DFT results

compound  symmetry  case  theory  remark  result
single Cl-for-O substitution in an amorphous oxide with cation composition In:Ga:Zn = 1:2:1  -  at an O site originally bonded to Ga at 1.95 Å, Ga at 1.98 Å, Zn at 2.03 Å, In at 2.16 Å, Fermi level at the conduction band minimum, against ½Cl2 and ½O2  r²SCAN  a learned potential made the glass; not checked against measurements; one site in one model; in a larger cell the conduction band may take its electrons  ΔE_f (charge -1) 2.82 eV
aluminium arsenide (AlAs)  F-43m  intrinsic stacking fault on (111)  LDA on r²SCAN geometries  -  fault energy per unit area 19.7 mJ/m²
bare a-InGaZnO4 surface  -  surface Ga atom (bonded to 3 O, and to Co of the adsorbate; 1.9 Å below the adsorbate-free surface's top heavy atom) beside intact adsorbed CoCp(CO)2, coverage 0.86 per nm²  r²SCAN ΔSCF on r²SCAN+rVV10 geometries  its lab check passed, but had no case like this; one small patch, and a learned potential made the glass; a bond of the surface opens  Ga 2p3/2 binding energy shift relative to the substrate peak -0.46 eV; initial-state component of the Ga 2p3/2 binding energy shift with respect to the substrate line -0.10 eV; final-state term of ΔE_B(Ga 2p3/2) relative to the substrate peak -0.36 eV
aqueous-phase deprotonation [Ga(C2H3N3)(H2O)5]³⁺ → [Ga(C2H3N3)(OH)(H2O)4]²⁺ + H⁺  -  ligand, in any protonation state: 1,2,4-triazole  DLPNO-CCSD(T)/CBS//B3LYP-D4 plus ωB97M-V/SMD solvation with no outer waters and a literature proton hydration energy  the same calculation in ωB97M-V/SMD missed its lab check; the method's mean absolute error on like measurements is 4.4 log units  pKa (25 °C) -2.9
tin replacing one host atom in the outermost plane of the molybdenum (100) surface  -  -  RPBE on rescaled rev-vdW-DF2 geometries  the same calculation in rev-vdW-DF2 missed its lab check on pure metals  formation energy of substitutional Sn on the Mo site (relative to bulk solid α-Sn and Mo) -1.78 eV; ΔE_seg (this site minus the equivalent site at 4.6 Å depth) -2.93 eV
SiH3SiH2SiH2* → SiH2SiH2* + SiH3* on Si-terminated C54-TiSi2(111)  -  -  harmonic transition-state theory on optB88-vdW//rev-vdW-DF2  the same calculation in rev-vdW-DF2 missed its lab check on barriers  log10 k_fwd (s⁻¹) at 200 °C 6.8; log10 k_fwd (s⁻¹) at 300 °C 7.8; log10 k_fwd (s⁻¹) at 400 °C 8.5; log₁₀(k_−1/s⁻¹), reverse step, per site with θ = 1 for each reacting adsorbate, T = 300 °C 6.5
N2 on free-standing monolayer MoS2 with 1/16 of the top-layer S atoms removed  -  coverage 0.72 per nm², intact  ωB97M-V//r²SCAN+rVV10  not checked against measurements  ΔE_ads (negative means binding) -0.17 eV
SiO2/Si0.75Ge0.25(110) stack with the Si0.75Ge0.25 coherently strained to silicon  -  Si atom (bonded to 3 Si at 2.34 to 2.38 Å; 2.3 Å from the defect's centre; 2.5 Å into the Si0.75Ge0.25 from the interface) at a Si vacancy (charge -1; spin moment 1 μB; 4.5 Å into the Si0.75Ge0.25 from the interface) in a stack  r²SCAN ΔSCF on HSE06 geometries  atoms' shifts narrowly missed their lab check; one small model of the interface; the mean of any spin-split line; the frozen core made Si's shifts 12% too large in test molecules  Si 2p BE shift vs. the same atom without the defect -1.38 eV
gas-phase reaction Ni(CO)3(NH3) → Ni(CO)3 + NH3  -  -  ωB97M(2)//PBE0-D3(BJ)  this method missed its lab check  bond dissociation enthalpy, ΔH_298 102.8 kJ mol⁻¹
the gas-phase oxidative addition RhCp + HI → RhHCpI  -  -  collision theory for hard spheres 5 Å across  not checked against measurements; no saddle was found, and the real rate may be far lower; needs a change of spin, so may be far slower; may be far slower at low pressure  log10 k (upper bound, k in cm³ molecule⁻¹ s⁻¹, singlet path, high-pressure limit, 100 °C) -9.6; log10 k (upper bound, k in cm³ molecule⁻¹ s⁻¹, singlet path, high-pressure limit, 200 °C) -9.5; log10 k (upper bound, k in cm³ molecule⁻¹ s⁻¹, singlet path, high-pressure limit, 300 °C) -9.5; log10 k (upper bound, k in cm³ molecule⁻¹ s⁻¹, singlet path, high-pressure limit, 400 °C) -9.5
threefold-coordinated As with a dangling bond (bonded to three Ga) near the HfO2/GaAs(110) interface  -  1.3 Å into the GaAs from interface 1, the upper (110) face of GaAs against HfO2, total charge 0, reaction: As• + H2 → As-H + H  r²SCAN  one path at one site in one model; the released atom ends up bonded, not free; an end point may not be fully relaxed; the path dips below its start; the reactants have a lower arrangement; only H's modes are counted; not checked against measurements  ZPE correction to E_a,fwd with ordinary hydrogen (protium) -0.091 eV; zero-point energy of the transition state minus that of the reactant state, with deuterium -0.065 eV; ZPE correction to the reverse activation energy (H) -0.030 eV; change in reverse barrier height due to zero-point energy, D case -0.021 eV; ΔZPE of reaction for H -0.061 eV; reaction ZPE change, products minus reactants, with D -0.043 eV
single H2O molecule interacting with a perfect freestanding hexagonal SiO2 bilayer  -  -  transition-state theory on HSE06-D3(BJ) on r²SCAN+rVV10 geometries  not checked against measurements; rough, by a factor of ten or more; no tunnelling  log10 of the permeation rate per pore in s⁻¹ from the gas at 1 bar and 25 °C -0.8; log10 of the permeation rate per pore in s⁻¹ from the gas at 1 bar and 400 °C 2.4
wurtzite GaN  P63mc  Cl on N's site, charge +2, no free-carrier scattering, averaged over directions  r²SCAN + T-matrix and Boltzmann transport  this method missed its lab check on dopants that give free carriers; the defect's scattering is probably a little low  k_L (300 K, defect conc. 1e17 cm⁻³) 240 W/m-K; κ_ph (T = 300 K, n_def = 1 × 10¹⁸ cm⁻³) 236 W/m-K; phononic thermal conductivity at room temperature with 1 × 10¹⁹ defects per cubic centimetre 207 W/m-K; lattice thermal conductivity κ_L (300 K, 1e20 defects/cm³) 120 W/m-K; lattice thermal conductivity at room temperature for a defect concentration of 1 × 10²¹ cm⁻³ 50.1 W/m-K
adsorbed CH3 on Rh(211)  -  -  RPBE//rev-vdW-DF2  the same calculation in rev-vdW-DF2 missed its lab check on binding energies  ΔG_ads (harmonic approximation, 200 °C, 10 Pa) -0.69 eV; ΔG_ads (harmonic approximation, 300 °C, 10 Pa) -0.45 eV; ΔG_ads (harmonic approximation, 400 °C, 10 Pa) -0.22 eV
Al(C2H5)Cl on Al/Sc-terminated Al3Sc(111)  -  -  rev-vdW-DF2  -  d_Al–Cl of the adsorbed species 2.29 Å
C DB with three Si nearest neighbours near the interface of SiO2/4H-SiC, polar faces  -  0.8 Å into the 4H-SiC from interface 2, the C face, (000-1), of 4H-SiC against SiO2, total charge 0, reaction: C• + H2O → C-OH + H  r²SCAN+rVV10  one path at one site in one model; the released atom ends up bonded, not free; an end point may not be fully relaxed; not checked against measurements  transition-state energy relative to the isolated neutral dangling bond and gas-phase H2O 2.38 eV; formation energy of the final state from the neutral dangling bond and gas-phase H2O 1.59 eV
hydrogenated amorphous silicon nitride (a-SiN:H, 20 at.% H, Si44N62H26 supercell)  -  one triplet O2 molecule, at one cell's bottleneck, in a ring of 8 Si and 8 N atoms, centred 1.37 Å from the nearest atom of the undisturbed glass, closest contact O to H 1.90 Å  transition-state theory on r²SCAN+rVV10  not checked against measurements; the glass is a bond-switching model; the search can miss sites where the gas takes an electron or reacts; for the intact gas, which may also react with the glass; uncertain by an order of magnitude or more; a real film may be far more permeable  common logarithm of that cell's permeation coefficient in mol/(m s Pa) for a dilute gas at 25 °C -42.6; common logarithm of that cell's permeation coefficient in mol/(m s Pa) for a dilute gas at 200 °C -32.7; common logarithm of that cell's permeation coefficient in mol/(m s Pa) for a dilute gas at 400 °C -27.6
Pca2₁ HfO2 with 75% Zr on the cation sites  -  stress-free, one quasi-random Zr24Hf8O64 cell  HSE  not checked against measurements  bulk modulus K (VRH) 213 GPa; shear modulus (Voigt–Reuss–Hill average) 112 GPa
SiMe3(NMe2) adsorbed on bare Al(111)  -  coverage 0.91 per nm², intact  vdW-DF2  the same calculation in r2SCAN+rVV10 missed its lab check  ΔE_ads (negative means binding) -0.47 eV
sulfur adsorption system on fcc copper (111) with one adsorbed atom per cell  -  89 Å² surface cell  r²SCAN + Boltzmann transport  this method missed its lab check  diffusivity of surface scattering, 1 - p (0 if perfectly specular) 0.442; dρ/d(1/t) per surface in the thick-film limit 5.15 μΩ cm nm; defect cross-section for diffuse scattering 21.5 Å²; defect-induced increase in the resistivity-thickness product, scaled to a defect density of 1 nm⁻² 2.51 μΩ cm nm
amorphous HfO2 surface at a coverage of 6.7 OH per nm²  -  surface Hf atom (bonded to 6 O, and to Cl of the adsorbate; 3.2 Å below the adsorbate-free surface's top heavy atom) beside intact adsorbed MoOCl4, coverage 0.84 per nm²  PBEsol ΔSCF on r²SCAN+rVV10 geometries  its lab check passed, but had no case like this; one small patch, and a learned potential made the glass; its calibration, in a metal, may not carry over; at best metastable, as a reacted form is lower; a bond of the surface opens; less sure for a transition metal in a compound  Hf 4f7/2 binding energy (referenced to the vacuum level of the adsorbate-free surface, calibrated to one measured line) 20.71 eV
amorphous mixed oxide of indium, gallium and zinc in the atomic proportions 1:3:6  -  Ga atom (bonded to 4 O; 3.65 Å from the defect) at interstitial H (charge -1; as a hydroxyl; nearest metals Ga at 2.4 Å, Zn at 2.6 Å, In at 2.7 Å, In at 2.7 Å and Zn at 3.0 Å)  LAK on r²SCAN geometries  such values missed their lab check; a learned potential made the glass; metals trap two of the electrons, and in HSE06 such forms are almost never as stable as charge +1  C_Q(⁷¹Ga) 23.0 MHz
clean Co(0001)  -  reaction C6H17N2Si* + H2O → SiMe2(NMe2)2 + OH* at a full inhibitor layer of bis(dimethylamino)dimethylsilane (bound by SiMe2(NMe2)2 → SiC6H17N2* + ½ H2; 0.7 per nm²), 1.47 nm² cell  r²SCAN+rVV10  this method missed its lab check on layers' densities and losses  transition-state energy relative to the adsorbed state 1.02 eV; E_TS relative to the separated reactants 0.53 eV; energy change of reaction from isolated reactants to adsorbed products -1.11 eV; ΔE_rxn (separated reactants → separated products) 0.34 eV; E_des of the gaseous product 1.45 eV
gaseous MoH2F4  -  name: tetrafluorodihydridomolybdenum  binary-encounter-Bethe (BEB) theory on Hartree-Fock orbitals with an ωB97M-V threshold  not checked against measurements; Hartree-Fock's electronic state may differ from DFT's  total electron ionization (EI) cross-section maximum 8.04 Å²; E(σ_max) for electron-impact ionization 116 eV